At the HISS level, Sn on Hf's site next to Ta on Hf's site in monoclinic HfO2 (P21/c) (net spin 0 μB at charge +1 and 1 μB at charge 0, in a metastable form at charge 0) (remark: one charge is never the lowest (negative U); this method missed its lab check) shows a charge-state transition level (+/0) referenced to the VBM of 5.15 eV and a charge-state transition level (+/0) under the CBM of 1.43 eV. According to HSE, 1T-ZrSe₂ (monolayer, free-standing), defect: Pt adatom (remark: such values missed their lab check) has a charge-state transition level (0/-) referenced to the VBM of 1.21 eV, a charge-state transition level (0/-) under the CBM of -0.01 eV and a (0/-1) charge transition level relative to the vacuum level of -4.97 eV.